{"compound": "P on Si's site with added H near the interface of SiO2 on Si(001)", "system": "2.7 Å into the Si from interface 1", "method": "DFT (r2SCAN)", "remark": "one site in one model; one charge is only metastable; includes a wider rearrangement of the stack; its depth differs with its charge; the same calculation in HSE06 missed its lab check", "E(+2/0) − E_V, with E_V of Si [eV]": -0.83, "E(+1/0) − E_V, with E_V of Si [eV]": -1.79}
{"compound": "N vacancy with added H near the Si₂N₂O/Si(001) interface", "system": "in the silicon, 0.2 Å away from interface 1", "method": "hybrid DFT (HSE06)", "remark": "one site in one model; a metastable level; the passivant doesn't stay bonded at the defect; includes a wider rearrangement of the stack; its depth differs with its charge; this method missed its lab check", "E(+2/+1) − E_V, with E_V of Si [eV]": 0.15}
{"compound": "regular Si-Si bond with added H and Cl near the interface of Si4O5N2 on Si(001)", "system": "in the silicon, 1.0 Å away from interface 1", "method": "HISS", "remark": "one site in one model; one charge is only metastable; the defect moves or rebonds away from this site; its rebonding leaves an atom further out short of a bond; the same calculation in HSE06 missed its lab check", "E(0/-1) − E_V, with E_V of Si [eV]": 2.42}
{"compound": "O vacancy close to the Si(001)/HfSiO₄ interface", "system": "lower Si(001)/HfSiO₄ interface (no. 2), 0.7 Å into the amorphous HfSiO₄, site bonded to 2 Hf + 1 Si", "method": "HISS", "remark": "one site in one model; not converged with the cell's size; a lower structure may be missing; the same calculation in HSE06 missed its lab check", "E(+2/0) − E_V, with E_V of Si [eV]": 0.16}
{"compound": "interstitial H near the interface of HfO2 on Si(001)", "system": "0.2 Å into the Si from interface 1, the upper (001) face of Si against HfO2, bonded to 1 O at charge +1, bonded to 2 Hf at charge -1", "method": "DFT (r2SCAN)", "remark": "one site in one model; one charge is only metastable; its rebonding leaves an atom further out short of a bond; its depth differs with its charge; the same calculation in HSE06 missed its lab check", "E(+1/0) − E_V, with E_V of Si [eV]": 2.22, "E(0/-1) − E_V, with E_V of Si [eV]": -0.03}
{"compound": "N vacancy with added H near the Si₃N₄/Si(001) interface", "system": "2.1 angstroms inside the Si₃N₄ (amorphous) from interface 1", "method": "hybrid DFT (HSE06)", "remark": "one site in one model; one charge is only metastable; includes a wider rearrangement of the stack; the defect moves or rebonds away from this site; this method missed its lab check", "E(+1/0) − E_V, with E_V of Si [eV]": -2.38, "E(0/-1) − E_V, with E_V of Si [eV]": 2.39}